transition state for diffusion of B into the Si-terminated C49-TiSi2(021) surface, axes a < c < b, 1.2 B atoms/nm², between its most stable site on the surface and that up to 2.37 Å deep | rev-vdW-DF2 (remark: the real surface would probably be partly covered by its own adatoms; the saddle leads to a state with a displaced host atom) | vertical position of B above the clean surface's outermost atoms -2.24 Å | d_min(B–Si) 2.07 Å | d_min(B–Ti) 2.51 Å | Bader charge on B -1.32 e
amorphous ternary oxide containing indium and gallium in a mole ratio of 3 to 1, O atom (bonded to 3 In; 2.43 Å from the defect) at an O vacancy with one H 2.6 Å away (charge -1; as H on metal; the missing O was bonded to 3 In; the metals nearest to the vacant site are In at 1.6 Å, In at 2.2 Å, In at 2.5 Å, In at 2.8 Å and Ga at 3.0 Å) | r2SCAN (remark: not checked against measurements; a learned potential made the glass; it may ionize in a larger cell; metals trap two of the electrons, and in HSE06 such forms are almost never as stable as charge +1; without the cell's charged background, about 0.2 eV higher per unit of positive charge; with the core hole its sign may differ) | initial-state O 1s core-level shift (CLS) from the mean O binding energy in the defect-free film -0.70 eV | initial-state chemical shift of the O 1s XPS binding energy from the same atom's defect-free value -0.25 eV
dititanium nitride (space group P4_2/mnm), V_Ti–Ar complex, Ar with 4 N and 5 Ti neighbors | PBEsol on rescaled r2SCAN geometries (remark: not checked against measurements) | interstitial Ar–vacancy binding energy without zero-point correction (positive = attractive) 3.64 eV | energy released when the vacancy captures an interstitial Ar atom (positive if exothermic, with r²SCAN zero-point correction) 3.65 eV
Al(CH3)Cp adsorbed on Al/Ru-terminated RuAl(110) | r2SCAN+rVV10//rev-vdW-DF2 (remark: the same calculation in rev-vdW-DF2 missed its lab check; an adsorbate's ring lies on the surface, and has nearly left its metal; some starts fell apart, so it may be short-lived; the slab's lower magnetic state isn't used) | formation energy, ΔE_form, using solid Al, CH4 gas and H2 gas as references 4.27 eV
oxygen interstitial close to the amorphous ZrO2/amorphous Al2O3 interface, inside the amorphous Al2O3 film, 2.6 Å off interface 2, +2 state bonded to 2 aluminum and 1 oxygen, -2 state bonded to 3 aluminum | HSE06 (remark: one site in one model; this method missed its lab check) | Fermi-contact term A_iso for O-17, atom of highest spin density, q = +1 -65.5 MHz
ferroelectric orthorhombic hafnia, Si replacing Hf adjacent to Si replacing Hf, charge +1, spin 1/2, about C1 symmetry, nucleus: Hf with 7 O at 2.09 to 2.26 Å, 3.71 Å from the atom with the most spin | HSE06 (remark: a lower, rearranged state exists; the electron may be partly the host's own) | Voronoi spin population of the atom 0.000 electrons | d-projected spin magnetization within the atom's PAW sphere -0.001 electrons
gas-phase abstraction reaction of Br atoms with SiH3N(CH3)2 to give SiH3N(CH2)(CH3) and HBr | collision-limit rate theory on r2SCAN-D4//ωB97X-D3(BJ) (remark: no saddle was found, and the real rate may be far lower) | log10 of an upper bound on the high-pressure-limit rate coefficient in cm³ molecule⁻¹ s⁻¹ at 100 °C -9.5 | log10 of an upper bound on the high-pressure-limit rate coefficient in cm³ molecule⁻¹ s⁻¹ at 200 °C -9.4 | log10 of an upper bound on the high-pressure-limit rate coefficient in cm³ molecule⁻¹ s⁻¹ at 300 °C -9.4 | log10 of an upper bound on the high-pressure-limit rate coefficient in cm³ molecule⁻¹ s⁻¹ at 400 °C -9.3
alpha-quartz silica (space group P3_221), Zr replacing Si adjacent to a Si vacancy defect, ground-state structure at each charge state q | r2SCAN (remark: the supercell may bias an open shell's anisotropy; depends on the cell's size; not checked against measurements) | lowest principal value of the force dipole tensor at defect charge q = -1, Fermi level at the top of the valence band (positive when it dilates the crystal) -7.9 eV | intermediate principal value of the elastic dipole tensor (positive = expansive) for charge state -1, Fermi level at the VBM 5.0 eV | highest principal component of the elastic dipole tensor, P_max (charge state -1, Fermi level at the valence band maximum, positive for expansion of the host) 10.7 eV
second intermediate in the aqueous cleavage of the B-N bond of B(NH2)2-NHB(NH2)2 (a cluster model of boron nitride) by water, 3 further explicit waters, in pure water, associative path; at this point: adduct | B3LYP-D4/C-PCM | B–N distance to the leaving group 1.614 Å | B–O bond distance (new bond) 1.431 Å | ∠(new bond, bond to LG) 111 °
aluminum nitride, B replacing Al adjacent to Sc replacing Al, charge +1, Cs symmetry, local vibrational mode: the 2nd highest of 2 | r2SCAN | ¹¹B→¹⁰B isotope shift of the harmonic frequency for the defect's B atom 28.0 cm-1
atomic N adsorbed on Ru(0001) precovered with 1.3 dmpd per nm², 1.59 nm² cell, dmpd: 2,4-dimethylpentadienyl | optB88-vdW//rev-vdW-DF2 (remark: the same calculation in rev-vdW-DF2 missed its lab check on clean surfaces) | formation energy referenced to gas-phase NH3 and H2 -0.41 eV
copper (space group Fm-3m), randomly distributed Cl_Cu substitutional defects, N_defects/N_sites = 12.0/100 | PBEsol (remark: the lattice partly rebuilt itself on relaxing; a cell changed shape, which a film might not allow) | typical nearest-neighbour Cl–Cl separation 3.11 Å | typical distance d(Cl–Cu) to the closest Cu atom 2.29 Å | typical nearest-neighbour Cu–Cu separation 2.43 Å
amorphous multicomponent oxide with In, Ga and Zn cations in a mole ratio of 5:1:3, O atom (bonded to 2 In and 2 Zn at 1.97 to 2.06 Å), undefected host, quenched structure no. 6 | r2SCAN with semicore states (remark: such values missed their lab check; a learned potential made the glass) | nuclear quadrupole coupling constant C_Q of ¹⁷O -1.92 MHz
HfZrO4 (space group P21), interstitial Au, an ordered alloy | r2SCAN with HSE06 band edges (remark: a lower state may be missing; the carriers may be the host's own; a charge may not be stable; a further charge may be stable) | highest stable charge state 4 e
bulk AlSb (F-43m) in which 3.12% of the aluminum sites are occupied by carbon (impurity density 5.4×10²⁰ cm⁻³), periodic doping, neutral charge state, lattice vectors held at pristine r2SCAN+rVV10 values, SOC off | r2SCAN (remark: not checked against measurements) | calculated change in the gap between the host-like VBM and CBM on doping -0.022 eV
single Si vacancy in the near-interface region of SiO2 on (111)-oriented Si, 4.0 Å into the Si from interface 1, Si coordination 4 | HSE06 (remark: one site in one model; one charge is only metastable; a nearby site is lower; a lower state of another sort isn't counted; this method missed its lab check) | vertical charge transition level above the Si VBM (charge +2 → +1) -0.18 eV | relaxation energy after the vertical transition from charge +2 to +1 0.15 eV | mass-weighted structural difference between the equilibrium geometries in charge states +2 and +1 2.3 amu^½ Å